Compound & Symmetry & Theory & Result \\
\hline
WMo$_2$VS$_8$ & Cm & PBE+D3(BJ) & mean distance from S to its 3 nearest neighbours 2.384 Å \\
Ga3Te2S & C2/m & r2SCAN+D3(BJ) & mean distance from S to its 3 nearest neighbours 2.385 Å \\
TaZrTe$_2$S$_2$ & P2/m & PBE+D3(BJ) & mean distance from S to its 3 nearest neighbours 2.501 Å; mean distance from Te to its 3 nearest neighbours 2.854 Å \\
Ba2SeSO6 & Pm & DFT-PBEsol & mean distance from S to its 3 nearest neighbours 1.543 Å; mean distance from Se to its 3 nearest neighbours 1.719 Å \\
TaNbWS$_6$ & Cm & PBE+D3(BJ) & mean distance from S to its 3 nearest neighbours 2.447 Å \\
HfSnTe2S2 & P2/m & r2SCAN+D3(BJ) & mean distance from S to its 3 nearest neighbours 2.591 Å; mean distance from Te to its 3 nearest neighbours 2.905 Å \\
Mo3Se2S4 & P1 & PBE+D3(BJ) & mean distance from S to its 3 nearest neighbours 2.398 Å \\
WMoS$_2$O$_2$ & Cmmm & DFT-r2SCAN & mean distance from S to its 3 nearest neighbours 2.368 Å \\
ZrTi$_3$S$_8$ & Cm & DFT-PBEsol & mean distance from S to its 3 nearest neighbours 2.439 Å \\
Bi$_2$Sb$_2$Se$_3$S$_3$ & Cm & PBE+D3(BJ) & mean distance from S to its 3 nearest neighbours 2.842 Å \\
Bi$_3$SbS$_3$Te$_3$ & Cm & PBE+D3(BJ) & mean distance from S to its 3 nearest neighbours 2.748 Å \\
Sb$_4$Se$_3$S$_3$ & C2/m & PBE+D3(BJ) & mean distance from S to its 3 nearest neighbours 2.744 Å \\
NbSnSe$_2$S$_2$ & P2/m & PBE+D3(BJ) & mean distance from S to its 3 nearest neighbours 2.550 Å; mean distance from Se to its 3 nearest neighbours 2.676 Å \\
Sn$_4$S$_7$O & P1 & DFT-PBE & mean distance from S to its 3 nearest neighbours 2.619 Å \\
Ga$_2$Al$_2$Se$_3$S$_3$ & Cm & DFT-PBEsol & mean distance from S to its 3 nearest neighbours 2.404 Å; mean distance from Se to its 3 nearest neighbours 2.463 Å \\
VMo$_3$S$_8$ & Pm & r2SCAN+D3(BJ) & mean distance from S to its 3 nearest neighbours 2.408 Å \\
Ge$_4$SOSeTe & Pm & rVV10 & mean distance from S to its 3 nearest neighbours 2.488 Å; mean distance from O to its 3 nearest neighbours 2.076 Å \\
Mo$_2$SeS$_3$ & Cm & PBE+D3(BJ) & mean distance from S to its 3 nearest neighbours 2.400 Å; mean distance from Se to its 3 nearest neighbours 2.524 Å \\
Sb4SeS5 & Cm & PBE+D3(BJ) & mean distance from S to its 3 nearest neighbours 2.742 Å; mean distance from Se to its 3 nearest neighbours 2.782 Å \\
Sn2Ge6TeSSe6 & Cm & rVV10 & mean distance from S to its 3 nearest neighbours 2.504 Å; mean distance from Te to its 3 nearest neighbours 2.828 Å \\
Ti2SO3 & Amm2 & DFT-PBEsol & mean distance from S to its 3 nearest neighbours 2.367 Å \\
Sn$_2$TeS$_2$Se & Cm & PBE+D3(BJ) & mean distance from S to its 3 nearest neighbours 2.609 Å; mean distance from Te to its 3 nearest neighbours 2.895 Å \\
Sn4TeSSe6 & Cm & PBE+D3(BJ) & mean distance from S to its 3 nearest neighbours 2.643 Å; mean distance from Te to its 3 nearest neighbours 2.900 Å \\
GaAlSeS$_2$ & Cm & DFT-PBEsol & mean distance from S to its 3 nearest neighbours 2.397 Å; mean distance from Se to its 3 nearest neighbours 2.444 Å \\
W$_2$Se$_3$S & Cm & PBE+D3(BJ) & mean distance from S to its 3 nearest neighbours 2.411 Å; mean distance from Se to its 3 nearest neighbours 2.535 Å \\